B2GP-PLYP-D3(BJ)//ωB97X-D3(BJ) predicts that the gas-phase dissociative electron attachment e⁻ + EtCOMe → CH3CH2C(O)CH2 + H⁻ (parent molecule: 2-butanone) (remark: not checked against measurements) has a thermodynamic threshold (T = 0 K) of 3.52 eV.

PBE0-D3(BJ)//ωB97X-D3(BJ) predicts that Pb–S bond scission on electron attachment to gas-phase PbS giving Pb⁻ and neutral S (remark: not checked against measurements) has a thermodynamic threshold (T = 0 K) of 3.25 eV.

r2SCAN-D4//ωB97X-D3(BJ) gives the gas-phase dissociative electron attachment e⁻ + InMe(SiH3) → In(SiH3)⁻ + CH3 (remark: not checked against measurements) a thermodynamic threshold (T = 0 K) of 0.35 eV.

B2GP-PLYP-D3(BJ)//ωB97X-D3(BJ) gives the gas-phase dissociative electron attachment e⁻ + SnMe(OH)3 → Sn(OH)3⁻ + CH3 (remark: not checked against measurements) a thermodynamic threshold (T = 0 K) of -0.14 eV.

r2SCAN-D4//ωB97X-D3(BJ) gives the gas-phase dissociative electron attachment e⁻ + HfPhCl3 → HfCl3 + Ph⁻ (remark: not checked against measurements) a thermodynamic threshold (T = 0 K) of 2.77 eV.

PBE0-D3(BJ)//ωB97X-D3(BJ) gives the gas-phase DEA reaction TiCl4(CO) + e⁻ → TiCl3(CO)⁻ + Cl (remark: not checked against measurements) a thermodynamic threshold (T = 0 K) of 0.45 eV.

B2GP-PLYP-D3(BJ)//ωB97X-D3(BJ) predicts that the gas-phase ion-pair formation e⁻ + MoO2Cl2(py) → MoO2Cl2⁻ + pyridine⁺ + e⁻ (py: pyridine) (remark: not checked against measurements) has a thermodynamic threshold (T = 0 K) of 7.63 eV.

PBE0-D3(BJ)//ωB97X-D3(BJ) gives the gas-phase dissociative ionization e⁻ + MoF4Cl → MoF4 + Cl⁺ + 2 e⁻ (remark: not checked against measurements) a thermodynamic threshold (T = 0 K) of 15.62 eV.

ωB97M-V//ωB97X-D3(BJ) predicts that the gas-phase dissociative electron attachment e⁻ + V(NMe2)2 → V(NMe2)⁻ + NMe2 (remark: not checked against measurements) has a thermodynamic threshold (T = 0 K) of 2.51 eV.

PBE0-D3(BJ)//ωB97X-D3(BJ) gives the electron-impact fragmentation of SiH2(PH3) gas into the cation SiH(PH3)⁺ and the atomic anion H⁻ (remark: not checked against measurements) a thermodynamic threshold (T = 0 K) of 9.52 eV.

r2SCAN-D4//ωB97X-D3(BJ) gives Ru(C4H6)⁻ formation through loss of neutral C6H6 in DEA to gaseous Ru(C6H6)(C4H6) (ligand: butadiene) (remark: not checked against measurements) a thermodynamic threshold (T = 0 K) of 2.63 eV.

ωB97M-V//ωB97X-D3(BJ) gives the gas-phase ion-pair formation e⁻ + GeMeBr3 → GeMeBr2⁺ + Br⁻ + e⁻ (remark: not checked against measurements) a thermodynamic threshold (T = 0 K) of 7.51 eV.

r2SCAN-D4//ωB97X-D3(BJ) predicts that the gas-phase dissociative ionization e⁻ + FeH2(CO) → FeH2⁺ (rearranged) + CO + 2 e⁻ (remark: not checked against measurements; a ground state's spin is unsure) has a thermodynamic threshold (T = 0 K) of 8.72 eV.

CCSD(T)//ωB97X-D3(BJ) gives the gas-phase dissociative ionization e⁻ + RuF2(CO) → RuF(CO) + F⁺ + 2 e⁻ (remark: not checked against measurements) a thermodynamic threshold (T = 0 K) of 21.54 eV.

CCSD(T)//ωB97X-D3(BJ) gives the gas-phase DEA reaction (CH2SiH3)2 + e⁻ → SiH3CHCH2SiH3⁻ + H (parent molecule: 1,4-disilabutane) (remark: not checked against measurements) a thermodynamic threshold (T = 0 K) of 2.98 eV.

B2GP-PLYP-D3(BJ)//ωB97X-D3(BJ) gives the gas-phase dissociative ionization e⁻ + VO(OMe)3 → VO(OMe)2 + OCH3⁺ (rearranged) + 2 e⁻ (remark: not checked against measurements) a thermodynamic threshold (T = 0 K) of 11.26 eV.